## monoclinic Tl<sub>2</sub>CaNb<sub>2</sub>O<sub>7</sub> (No. 12)
r²SCAN+rVV10 results
electric field gradient V<sub>zz</sub> at Tl: -11.5 ×10²¹ V/m²
η<sub>Q</sub>(Tl): 0.71
electric field gradient V<sub>zz</sub> at Ca: 0.53 ×10²¹ V/m²
η<sub>Q</sub>(Ca): 0.48
magnitude of the Ca quadrupole coupling constant: 0.519 MHz
position of the highest-frequency peak in the calcium NQR spectrum: 0.109 MHz

## monoclinic LaY<sub>3</sub>Se<sub>6</sub> (No. 11)
r²SCAN+rVV10 results
electric field gradient V<sub>zz</sub> at La: -3.04 ×10²¹ V/m²
η<sub>Q</sub>(La): 0.62
magnitude of the La quadrupole coupling constant: 15.1 MHz
position of the highest-frequency peak in the lanthanum NQR spectrum: 3.11 MHz

## KCuP2S5 (P21/c)
r2SCAN meta-GGA results
electric field gradient V<sub>zz</sub> at K: -0.91 ×10²¹ V/m²
η<sub>Q</sub>(K): 0.18
magnitude of the K quadrupole coupling constant: 1.33 MHz
position of the highest-frequency peak in the potassium NQR spectrum: 0.671 MHz
electric field gradient V<sub>zz</sub> at Cu: 1.86 ×10²¹ V/m²
η<sub>Q</sub>(Cu): 0.58

## trigonal BSeF (No. 156)
r²SCAN+rVV10 results
electric field gradient V<sub>zz</sub> at B: -0.61 ×10²¹ V/m²
η<sub>Q</sub>(B): 0.00
magnitude of the B quadrupole coupling constant: 0.600 MHz
position of the highest-frequency peak in the boron NQR spectrum: 0.300 MHz
electric field gradient V<sub>zz</sub> at Se: -26.1 ×10²¹ V/m²
η<sub>Q</sub>(Se): 0.00

## rhombohedral Mg<sub>4</sub>AgZn<sub>3</sub> (No. 166)
r2SCAN meta-GGA results
electric field gradient V<sub>zz</sub> at Ag: 0.09 ×10²¹ V/m²
η<sub>Q</sub>(Ag): 0.00

## rhombohedral Zr<sub>4</sub>SnSe<sub>8</sub> (No. 166)
r²SCAN+rVV10 results
electric field gradient V<sub>zz</sub> at Sn: -0.91 ×10²¹ V/m²
η<sub>Q</sub>(Sn): 0.00

## tetragonal La<sub>4</sub>HfN<sub>5</sub> (No. 79)
r2SCAN meta-GGA results
electric field gradient V<sub>zz</sub> at La: -10.3 ×10²¹ V/m²
η<sub>Q</sub>(La): 0.78
magnitude of the La quadrupole coupling constant: 51.5 MHz
position of the highest-frequency peak in the lanthanum NQR spectrum: 10.3 MHz
electric field gradient V<sub>zz</sub> at Hf: 27.3 ×10²¹ V/m²
η<sub>Q</sub>(Hf): 0.00

## orthorhombic Sr<sub>3</sub>Zn<sub>2</sub>Al<sub>3</sub> (No. 63)
r2SCAN meta-GGA results
electric field gradient V<sub>zz</sub> at Zn: -4.31 ×10²¹ V/m²
η<sub>Q</sub>(Zn): 0.51
magnitude of the Zn quadrupole coupling constant: 12.7 MHz
position of the highest-frequency peak in the zinc NQR spectrum: 3.64 MHz

## monoclinic La<sub>2</sub>MnScS<sub>6</sub> (No. 14)
r2SCAN meta-GGA results
electric field gradient V<sub>zz</sub> at La: -6.47 ×10²¹ V/m²
η<sub>Q</sub>(La): 0.45
magnitude of the La quadrupole coupling constant: 32.2 MHz
position of the highest-frequency peak in the lanthanum NQR spectrum: 6.76 MHz
electric field gradient V<sub>zz</sub> at Mn: -2.03 ×10²¹ V/m²
η<sub>Q</sub>(Mn): 0.90

## C20H20AgF6N4Sb (I-4)
r²SCAN+rVV10 results
electric field gradient V<sub>zz</sub> at N: -7.75 ×10²¹ V/m²
η<sub>Q</sub>(N): 0.30
magnitude of the N quadrupole coupling constant: 3.83 MHz
position of the highest-frequency peak in the nitrogen NQR spectrum: 3.16 MHz

## Ta3CrAl2C2 (P3m1)
r2SCAN meta-GGA results
electric field gradient V<sub>zz</sub> at Cr: 0.79 ×10²¹ V/m²
η<sub>Q</sub>(Cr): 0.00
magnitude of the Cr quadrupole coupling constant: 2.87 MHz
position of the highest-frequency peak in the chromium NQR spectrum: 1.44 MHz

## monoclinic Ni<sub>6</sub>Cu<sub>5</sub>Sb (No. 10)
r2SCAN meta-GGA results
electric field gradient V<sub>zz</sub> at Sb: -5.37 ×10²¹ V/m²
η<sub>Q</sub>(Sb): 0.15
magnitude of the Sb quadrupole coupling constant: 70.5 MHz
position of the highest-frequency peak in the antimony NQR spectrum: 21.0 MHz

## triclinic C<sub>7</sub>H<sub>7</sub>BrN<sub>2</sub>O (No. 2)
r²SCAN+rVV10 results
electric field gradient V<sub>zz</sub> at O: -14.9 ×10²¹ V/m²
η<sub>Q</sub>(O): 0.08
magnitude of the O quadrupole coupling constant: 9.20 MHz
position of the highest-frequency peak in the oxygen NQR spectrum: 2.76 MHz
electric field gradient V<sub>zz</sub> at Br: 4.79 ×10²¹ V/m²
η<sub>Q</sub>(Br): 0.60

## tetragonal Ca<sub>4</sub>YSe<sub>5</sub> (No. 139)
r²SCAN+rVV10 results
electric field gradient V<sub>zz</sub> at Y: -2.49 ×10²¹ V/m²
η<sub>Q</sub>(Y): 0.00

## tetragonal LaAgAl<sub>5</sub> (No. 123)
r2SCAN meta-GGA results
electric field gradient V<sub>zz</sub> at La: 1.65 ×10²¹ V/m²
η<sub>Q</sub>(La): 0.00
magnitude of the La quadrupole coupling constant: 8.21 MHz
position of the highest-frequency peak in the lanthanum NQR spectrum: 1.76 MHz

## monoclinic Ba<sub>2</sub>Au<sub>2</sub>Sn (No. 15)
r2SCAN meta-GGA results
electric field gradient V<sub>zz</sub> at Ba: 7.24 ×10²¹ V/m²
η<sub>Q</sub>(Ba): 0.50
magnitude of the Ba quadrupole coupling constant: 41.3 MHz
position of the highest-frequency peak in the barium NQR spectrum: 21.5 MHz
electric field gradient V<sub>zz</sub> at Sn: 12.2 ×10²¹ V/m²
η<sub>Q</sub>(Sn): 0.29

## hexagonal Sr<sub>2</sub>LaCu<sub>6</sub> (No. 191)
r2SCAN meta-GGA results
electric field gradient V<sub>zz</sub> at Sr: -1.38 ×10²¹ V/m²
η<sub>Q</sub>(Sr): 0.00
magnitude of the Sr quadrupole coupling constant: 10.1 MHz
position of the highest-frequency peak in the strontium NQR spectrum: 1.69 MHz
electric field gradient V<sub>zz</sub> at La: -8.23 ×10²¹ V/m²
η<sub>Q</sub>(La): 0.00

## orthorhombic CsRb<sub>2</sub>CaF<sub>5</sub> (No. 71)
r2SCAN meta-GGA results
electric field gradient V<sub>zz</sub> at Cs: 8.24 ×10²¹ V/m²
η<sub>Q</sub>(Cs): 0.22
magnitude of the Cs quadrupole coupling constant: 0.683 MHz
position of the highest-frequency peak in the cesium NQR spectrum: 0.146 MHz
electric field gradient V<sub>zz</sub> at Rb: -4.65 ×10²¹ V/m²
η<sub>Q</sub>(Rb): 0.44

## tetragonal PtCu<sub>2</sub>Zn<sub>5</sub> (No. 139)
r2SCAN meta-GGA results
electric field gradient V<sub>zz</sub> at Cu: 2.03 ×10²¹ V/m²
η<sub>Q</sub>(Cu): 0.00
magnitude of the Cu quadrupole coupling constant: 10.8 MHz
position of the highest-frequency peak in the copper NQR spectrum: 5.39 MHz

## hexagonal LaAlSi (No. 187)
r2SCAN meta-GGA results
electric field gradient V<sub>zz</sub> at La: 4.79 ×10²¹ V/m²
η<sub>Q</sub>(La): 0.00
magnitude of the La quadrupole coupling constant: 23.9 MHz
position of the highest-frequency peak in the lanthanum NQR spectrum: 5.11 MHz
electric field gradient V<sub>zz</sub> at Al: -0.34 ×10²¹ V/m²
η<sub>Q</sub>(Al): 0.00

## triclinic RbAg<sub>2</sub>MnCl<sub>6</sub> (No. 2)
r²SCAN+U+rVV10 results
electric field gradient V<sub>zz</sub> at Mn: 2.32 ×10²¹ V/m²
η<sub>Q</sub>(Mn): 0.27
magnitude of the Mn quadrupole coupling constant: 18.5 MHz
position of the highest-frequency peak in the manganese NQR spectrum: 5.48 MHz

## monoclinic Ba<sub>3</sub>Mn<sub>2</sub>TaO<sub>9</sub> (No. 12)
r²SCAN+U results
electric field gradient V<sub>zz</sub> at Mn: -1.93 ×10²¹ V/m²
η<sub>Q</sub>(Mn): 0.02
magnitude of the Mn quadrupole coupling constant: 15.4 MHz
position of the highest-frequency peak in the manganese NQR spectrum: 4.61 MHz
electric field gradient V<sub>zz</sub> at Ta: -18.6 ×10²¹ V/m²
η<sub>Q</sub>(Ta): 0.06

## tetragonal CaRhAs (No. 109)
r2SCAN meta-GGA results
electric field gradient V<sub>zz</sub> at Ca: 0.78 ×10²¹ V/m²
η<sub>Q</sub>(Ca): 0.99
magnitude of the Ca quadrupole coupling constant: 0.772 MHz
position of the highest-frequency peak in the calcium NQR spectrum: 0.148 MHz
electric field gradient V<sub>zz</sub> at Rh: -5.38 ×10²¹ V/m²
η<sub>Q</sub>(Rh): 0.20

## LuCuAl (P-62m)
r2SCAN meta-GGA results
electric field gradient V<sub>zz</sub> at Lu: -7.35 ×10²¹ V/m²
η<sub>Q</sub>(Lu): 0.54
magnitude of the Lu quadrupole coupling constant: 620 MHz
position of the highest-frequency peak in the lutetium NQR spectrum: 129 MHz
electric field gradient V<sub>zz</sub> at Al: 0.53 ×10²¹ V/m²
η<sub>Q</sub>(Al): 0.06